Calculated properties

compound, symmetry, case, functional, result
tetragonal Hg₅Se₇Zn₂, I4̄m2, -, PET-OMat-S (machine-learned potential), bulk modulus 44 GPa
monoclinic C₃N₆Y₂, C2/m, -, r²SCAN, computed energy gap 2.78 eV
tetragonal MoPt, P4/mmm, -, LDA, DOS within ~0.2 eV of EF 0.869 states/eV per atom; mean Fermi velocity ⟨vF⟩ 4.675 10⁵ m/s
HfW2C2, Immm, on the lattice of TiW2C2, r²SCAN, average nearest-neighbor distance 2.092 Å; mean Hf-site bond distance (CN = 4) 2.176 Å
Ag2BiGaS4, I-4, -, EV93, computed minimum direct energy gap 2.117 eV
Hg4MgZnSeTe5, Cm, -, HSE, me* 0.05 m0
orthorhombic Ag₂S₃Ti, Cmc2₁, -, r²SCAN, transverse sound velocity vt of the polycrystalline aggregate 1.536 km s⁻¹; Debye temperature (elastic) 183.1 K
Ru3Pt, Pm-3m, -, GGA-PBEsol, longitudinal acoustic velocity (polycrystalline average) 6.392 km s⁻¹; transverse sound velocity vt of the polycrystalline aggregate 3.733 km s⁻¹; Debye temperature (elastic) 515.1 K
tetragonal HfSiTi, P4/nmm, +2.4% [110] uniaxial strain, HSE, V/N 17.4 Å³ per atom
monoclinic Al₂AuPdTa₂, C2/m, -, r2SCAN+rVV10, V/N 15.7 Å³ per atom
tetragonal InV₂, I4/mmm, under biaxial strain of -3% in the (001) plane, N12, DOS within ~0.2 eV of EF 0.675 states/eV per atom; mean Fermi velocity ⟨vF⟩ 3.652 10⁵ m/s; energy difference ΔE with respect to the unstrained lattice 24.53 meV per atom; average in-plane stress (σxx + σyy)/2 (tensile > 0) -8.512 GPa
rhombohedral Ge₂NiPtTi₂, R3m, -, GGA-PBEsol, lowest ω_opt(Γ) (< 0 if imaginary) 109.5 cm^-1